{"compound": "PdPt6Au2In3", "space_group": "P3m1", "method": "MACE-MPA-0 (machine-learned potential)", "formation energy [eV per atom]": -0.20}
{"compound": "As₂BaNb", "space_group": "No. 166", "system": "cell parameters taken from BaNbP₂", "method": "r2SCAN", "mean distance to the nearest neighbour [Å]": 2.739, "mean distance from the As site to its 3 nearest neighbours [Å]": 2.623}
{"compound": "rock-salt indium phosphide", "system": "(001) plane strained biaxially by -1%", "method": "PBEsol", "density of states within about 0.2 eV of the Fermi level [states/eV per atom]": 0.515, "mean Fermi velocity [10⁵ m/s]": 7.562, "energy relative to the unstrained cell [meV/atom]": 2.347, "mean in-plane stress, positive in tension [GPa]": -1.881}
{"compound": "La₂MgO₆Si", "space_group": "No. 148", "method": "sX-LDA", "calculated smallest direct gap [eV]": 5.436}
{"compound": "Co₂Ni₈Rh", "space_group": "No. 12", "method": "PBEsol", "formation energy [eV per atom]": 0.01}
{"compound": "O₂S₂Sb₄SeTe", "space_group": "No. 2", "system": "100% unlike-species pairs, P-1 ordering", "method": "MACE-MPA-0+D3(BJ) (machine-learned potential)", "shear modulus (Hill average) [GPa]": 14.44, "Young's modulus (Hill average) [GPa]": 37.42, "highest zone-centre vibration of the computed cell [cm⁻¹]": 542.9, "energy relative to the Cm order [meV/atom]": 0.285, "Poisson's ratio (Hill average)": 0.296}
{"compound": "BaSiAs2O8", "space_group": "C2/m", "method": "HSE06", "volume [Å³ per atom]": 13.5}
{"compound": "SeTeW", "space_group": "No. 156", "system": "cell parameters taken from PtSeTe", "method": "rev-vdW-DF2", "mean distance to the nearest neighbour [Å]": 2.667, "mean distance from the W site to its 6 nearest neighbours [Å]": 2.678}
{"compound": "NbSe₄Ti", "space_group": "No. 65", "method": "HSE06", "calculated band gap [eV]": 0.00}
{"compound": "HfMg₂O₆Sb", "space_group": "No. 146", "method": "SevenNet-0 (machine-learned potential)", "shear modulus (Hill average) [GPa]": 63.08, "Young's modulus (Hill average) [GPa]": 164.3, "elastic constant C11 [GPa]": 243.5, "elastic constant C12 [GPa]": 113.3, "elastic constant C13 [GPa]": 93.99, "elastic constant C33 [GPa]": 178.6}
{"compound": "Zr3Al4", "space_group": "Immm", "method": "SOGGA11", "volume [Å³ per atom]": 19.4}
{"compound": "CaCdCu₄O₆", "space_group": "No. 25", "method": "MACE-MPA-0 (machine-learned potential)", "bulk modulus [GPa]": 72}
{"compound": "Sr2Pt3AuSn4", "space_group": "P-4m2", "method": "PBEsol", "volume [Å³ per atom]": 23.1}
{"compound": "IrMoTa₆W₄", "space_group": "No. 44", "method": "r2SCAN", "density of states within about 0.4 eV of the Fermi level [states/eV per atom]": 0.486}
{"compound": "AlGaK₄Li₂P₄", "space_group": "No. 23", "system": "at 8 gigapascals", "method": "PBEsol", "hole mass (harmonic mean over directions) [m_e]": 0.793}
{"compound": "Br₅FTi₂", "space_group": "No. 38", "method": "LDA", "remark": "doubtful: this method may have relaxed the cell to another structure than the given one", "density of states within about 0.2 eV of the Fermi level [states/eV per atom]": 0.341}